| Crystal | Symmetry | Method | Remark | Result |
|---|---|---|---|---|
| C16H12BrNO | P-1, triclinic | r2SCAN+rVV10 | - | cell volume per atom 9.9 Å^3/atom |
| Mg5HfPt6 | Cmmm, orthorhombic | DFT-r2SCAN | - | spectral width of the hyperbolic regime 0.00 eV; ⟨ε2^inter⟩ (800–2500 nm) 40 |
| NaCoPu2N4 | Cmcm | DFT-r2SCAN | - | formation energy -0.83 eV atom⁻¹ |
| Ni2ZrSi | P63/mmc, hexagonal | DFT-r2SCAN | - | magnetisation μ0M 0.052 T; spin polarization P at the Fermi energy 38 % |
| MgHf2Co2Ir2Al | P-4m2 | DFT-r2SCAN | - | modulus of rigidity (G) 83.2 GPa; elastic modulus (E) 216 GPa; negative ratio of transverse to axial strain 0.30; mass density 12.5 g/cm3; hydrostatic bulk modulus 177 GPa; AU 0.32 |
| Sr2ZrRh4Sb3 | P-4m2, tetragonal | DFT-r2SCAN | - | reflectance dip wavelength 550 nm; reflectivity at the dip 41 % |
| CuCoP2O7 | P1, triclinic | r2SCAN+U | - | calculated energy gap 1.30 eV |
| EuPdIn | Pnma, orthorhombic | DFT-r2SCAN | - | distance between the nearest palladium and indium atoms 2.82 angstrom; distance between the nearest europium and palladium atoms 3.10 angstrom |
| TiTcGa | I4mm | DFT-r2SCAN | - | distance between the nearest titanium and technetium atoms 2.64 angstrom; distance between the nearest technetium and gallium atoms 2.69 angstrom |
| Zr2TiPd4P4 | Pm, monoclinic | DFT-r2SCAN | - | elastic constant C46 -1.0 GPa |
| Sr6AgN | C2/m, monoclinic | r2SCAN+rVV10 | metallic, and in good metals electrons carry most of the heat | B/G 1.85; longitudinal sound velocity 3.06 km s⁻¹; transverse acoustic velocity 1.72 km s⁻¹; Debye-averaged speed of sound 1.91 km s⁻¹; ΘD 167 K; minimum lattice thermal conductivity κ_min 0.31 W m-1 K-1 |
| La6Ga2ON | Fm-3m, cubic | r2SCAN+rVV10 | - | volume-normalised absorption cross-section of a small spherical particle in water over 400–700 nm 24 μm²/μm³; volume-normalised absorption cross-section of a small spherical particle in water over 700–1350 nm 4.1 μm²/μm³ |
| Bi3Te2Se2 | C2/m, monoclinic | r2SCAN+rVV10 | - | ρλ along the worst axis 52.3 ×10⁻¹⁶ Ω m² |
| HfTaCo2Ir2Zn2 | P-4m2, tetragonal | DFT-r2SCAN | - | orbital-resolved DOS at EF for Hf 5d (eV⁻¹ per Hf atom) 0.33; orbital-resolved DOS at EF for Ta 5d (eV⁻¹ per Ta atom) 0.34; orbital-resolved DOS at EF for Co 3d (eV⁻¹ per Co atom) 0.25; orbital-resolved DOS at EF for Ir 5d (eV⁻¹ per Ir atom) 0.21; orbital-resolved DOS at EF for Zn 3d (eV⁻¹ per Zn atom) 0.009 |
| La6As2TeS3 | C2/m, monoclinic | r2SCAN+rVV10 | - | formation energy -2.15 eV atom⁻¹ |
| BaCa3Ir | P63/mmc | DFT-r2SCAN | - | total ms (with SOC) 0.64 μB per formula unit |